We ran BEEF-vdW on A15 V3Si in Pm-3n and found that its spin moment per V atom is 0.00 μ_B. In the lab, CuZn (Pm-3m) shows a C44 of 82.4 GPa (298 K, adiabatic). We ran BEEF-vdW on β-brass (CuZn) in Pm-3m and found that its elastic stiffness c33 is 113 GPa, its elastic stiffness c44 is 78.5 GPa and its elastic stiffness c66 is 78.5 GPa.